GdDyV2O8 (gadolinium dysprosium vanadium oxide) (#119)
functional: r²SCAN
remark: doubtful
energy of mixing from GdVO4 and DyVO4 in the I41/amd structure: 1.455 meV/atom

Co2AsPS2 (#6)
functional: r²SCAN
volume: 14.0 Å³/atom